First-principles data

Q: What does r2SCAN+rVV10 give for K11In(PO4)4 in P1, No. 1?
A: The bulk modulus K is 40 GPa.

Q: What does r2SCAN+rVV10 give for CuSi2P3 in P31, No. 144?
A: The smallest principal value of the conduction-band effective mass tensor is 0.26 m_e, the largest principal value of the conduction-band effective mass tensor is 0.51 m_e, the CB to CB+1 separation ΔE at the CBM k-point is 0.67 eV, the minimum CB to CB+1 separation ΔE_min around the CBM is 0.01 eV, the magnitude of the exchange splitting of the conduction band edge is 0.00 eV and the effective hole mass mh* along the direction of smallest mass is 0.18 m_e.